Computed values

Compound  Space group  Case  Method  Remark  Result
In-Ga-Zn oxide (amorphous, 1:4:1 metal atomic ratio)  -  O atom (bonded to 2 In and 1 Ga; 3.99 Å from the defect) at an O vacancy holding one H (charge -1; as H on metal; the missing O was bonded to 1 In and 2 Ga; nearest metals Ga at 1.4 Å, In at 1.9 Å, Ga at 2.1 Å, In at 3.4 Å and Ga at 3.5 Å)  HSE06 on r2SCAN geometries  such values missed their lab check; a learned potential made the glass; metals trap two of the electrons, and in HSE06 such forms are almost never as stable as charge +1  quadrupole coupling C_Q of ¹⁷O 4.80 MHz
the gas-phase reaction WOCl → WO + Cl  -  -  CCSD(T)//PBE0-D3(BJ)  spin-orbit coupling is treated only roughly; a ground state's spin is unsure  reaction enthalpy at 298 K 423.3 kJ/mol
BiReO4  Cmcm  r2SCAN structure, axes a < c < b  r2SCAN  -  ballistic conductance per area (across the (001) plane) 0.305 ×10¹⁵ S/m²; ballistic conductance per area (across the (100) plane) 0.381 ×10¹⁵ S/m²; ballistic conductance per area (across the (010) plane) 0.0424 ×10¹⁵ S/m²; ballistic conductance per area (across the (110) plane) 0.373 ×10¹⁵ S/m²; ballistic conductance per area (across the (101) plane) 0.447 ×10¹⁵ S/m²; ballistic conductance per area (across the (011) plane) 0.286 ×10¹⁵ S/m²
BaPdAs$_{2}$  Cmcm  r2SCAN-relaxed structure, c < a < b  HSE06 + Boltzmann transport with a constant mean free path  the same calculation in r2SCAN missed its lab check; may not be converged; so anisotropic that a polycrystal's value can lie far from the mean  ordinary weak-field Hall coefficient at 295 K (negative if electron-like) (field along a) -8.05 ×10⁻¹⁰ m³/C; ordinary weak-field Hall coefficient at 295 K (negative if electron-like) (field along b) 2.65 ×10⁻¹⁰ m³/C; ordinary weak-field Hall coefficient at 295 K (negative if electron-like) (field along c) 18.6 ×10⁻¹⁰ m³/C; ordinary weak-field Hall coefficient at 295 K (negative if electron-like) (averaged over directions) 4.39 ×10⁻¹⁰ m³/C
CH$_{3}$CHCH$_{2}$ on the (111) surface of iridium  -  -  r2SCAN+rVV10//rev-vdW-DF2  the same calculation in rev-vdW-DF2 missed its lab check on binding energies  harmonic free energy of adsorption at 10 Pa (200 °C) -0.27 eV; harmonic free energy of adsorption at 10 Pa (300 °C) 0.00 eV; harmonic free energy of adsorption at 10 Pa (400 °C) 0.27 eV
Sr-substituted polar orthorhombic HfO$_{2}$ with Sr on 3.12% of cation sites and 1.56% of the O sites vacant to compensate it  -  Hf$_{31}$SrO$_{63}$ SQS (one configuration), (001) film strained biaxially by 0%, collective polarization reversal with role reversal of polar and spacer layers  PBEsol  not checked against measurements  switching barrier 49.1 meV per formula unit; energy of the reversed state relative to the start, with the dopants left in place 20.8 meV per formula unit; spontaneous polarization (half the charge switched along c) 49.9 μC/cm²
In-Ga-Zn oxide (amorphous, 1:3:2 metal atomic ratio)  -  O atom (bonded to 1 In, 1 Ga and 1 Zn; 3.58 Å from the defect) at an O vacancy holding two H (charge +2; as one H on metal and a hydroxyl; the missing O was bonded to 2 In and 1 Ga; nearest metals Ga at 1.9 Å, In at 2.1 Å, In at 2.2 Å, Ga at 3.2 Å and Ga at 3.2 Å)  r2SCAN  such values missed their lab check; a learned potential made the glass  quadrupole coupling C_Q of ¹⁷O -5.43 MHz; field-gradient asymmetry η 0.77
ZrO$_{2}$($\bar{1}$11) (monoclinic, clean surface)  -  ordered monolayer of the phosphonic acid C10H6F17O3P (R-PO(OH)2 → RPO3H* + H*, R = 1H,1H,2H,2H-perfluorodecyl, H* on a surface anion), 3-molecule cell, 3.38 molecules/nm²  rev-vdW-DF2  this kind of calculation missed its lab check; such tilts were far too large; protons moved, so the layer isn't quite the equation's product  mean tilt of the tails from the surface normal 34.7 degrees
regular Ga-O bond near the interface of amorphous Al2O3 on β-Ga2O3(-201)  -  1.8 Å into the β-Ga2O3 from interface 1, total charge 0, reaction: Ga-O + H2 → Ga-H + H-O  r2SCAN + harmonic transition-state theory  one path at one site in one model; an end point may not be fully relaxed; the reactants have a lower arrangement; only H's modes are counted; no tunnelling; not checked against measurements  kinetic isotope effect on the forward rate, hydrogen over deuterium (at 125 °C) 2.2; kinetic isotope effect on the forward rate, hydrogen over deuterium (at 400 °C) 1.9
3C-SiC (space group F-43m) doped with 1.8×10²¹ cm⁻³ As occupying 3.7% of the Si sites  -  periodically repeated neutral dopants, lattice constants fixed at the undoped r2SCAN values, no SOC  LAK on r2SCAN geometries  the same calculation in HSE06 missed its lab check  calculated change in the band gap (undoped host with as many electrons in jellium) -0.060 eV; optical effective mass (undoped host with as many electrons in jellium) 0.385 m_e; unscreened plasma energy (undoped host with as many electrons in jellium) 2.53 eV
the aqueous cleavage of the Si-N bond of Si(OH)3-NHSiH3 (a cluster model of silicon nitride) by HF with acetic acid  -  3 further explicit waters, etchant at 1 mol/L, its parts already together, associative path  B3LYP-D4/C-PCM  this method missed its lab check; ωB97M-V's Si-N barriers are far below those from measured etch rates  Gibbs energy rise at 25 °C (between the two points that set ωB97M-V's barrier) 31.1 kJ/mol
gaseous Ge(OEt)3⁻  -  singlet, anion of: triethoxogermanium  ωB97X-D3(BJ)  -  zero-point energy 5.714 eV